tetragonal LuFe4P2 in P42/mnm, (110) slab | r2SCAN | surface formation energy 1.78 J/m2
Fe4AlGeO8 in P21, (100) surface | r2SCAN | surface formation energy 0.92 J/m2
BiHfTaO6 in Pna21, (001) surface | r2SCAN | surface formation energy 1.01 J/m2
Ni12Ga7GeAs4 in Pm, (120) surface, no spin | r2SCAN | surface formation energy 1.47 J/m2
trigonal Mg2ZnP2 in P3m1, (01-11) slab | r2SCAN | surface formation energy 0.60 J/m2
triclinic Cs5CBr4 in P-1, (101) slab | r2SCAN | surface formation energy 0.15 J/m2
monoclinic Ca2MnAl3 in C2, (100) slab | r2SCAN | surface formation energy 1.05 J/m2
hexagonal Th2NiP2 in P63/mmc, (10-10) slab, spin polarization neglected | r2SCAN | surface formation energy 1.55 J/m2
rhombohedral Zr3O in R-3m, (10-10) slab | r2SCAN | surface formation energy 1.67 J/m2
orthorhombic NaZnBi in Pnma, (112) slab | r2SCAN+rVV10 | surface formation energy 0.48 J/m2
clausthalite (lead selenide), (100) slab | r2SCAN | surface formation energy 0.25 J/m2
cubic Na7LiCa8As8 in F-43m, (111) slab | r2SCAN (remark: may be polar) | surface formation energy 0.57 J/m2
monoclinic Li2RuVO6 in Pc, (101) slab | r2SCAN (remark: may be polar) | surface formation energy 0.99 J/m2
MnTcO3 in R3c, (01-12) surface | r2SCAN (remark: may be polar) | surface formation energy 1.35 J/m2
rhombohedral Na7TaO6 in R3, (0001) slab | r2SCAN | surface formation energy 0.48 J/m2
tetragonal Mo3Mn in P4/mmm, (201) slab | r2SCAN | surface formation energy 2.85 J/m2
rhombohedral K2Sb2Te3 in R-3m, (01-12) slab | r2SCAN+rVV10 (remark: perhaps lowered by a distortion) | surface formation energy 0.08 J/m2
tetragonal Co4RhGa8 in P4/mmm, (221) slab | r2SCAN | surface formation energy 1.45 J/m2
monoclinic Cu3In3Ga2P2S6 in Cm, (11-1) slab | r2SCAN+rVV10 | surface formation energy 0.72 J/m2
Sr3C4Te in C2/m, (10-1) surface | r2SCAN+rVV10 | surface formation energy 0.57 J/m2
tetragonal Ni3Pd2Cu in P4/mmm, (102) slab | r2SCAN | surface formation energy 1.79 J/m2
tetragonal Nb2V5MnSiB4 in I4cm, (103) slab, spin polarization neglected | r2SCAN | surface formation energy 3.20 J/m2
cubic Fe13Sn3 in Pm-3m, (211) slab | r2SCAN (remark: perhaps lowered by a distortion) | surface formation energy 1.76 J/m2
cubic Fe11Co2Rh3 in Pm-3m, (221) slab | r2SCAN | surface formation energy 2.65 J/m2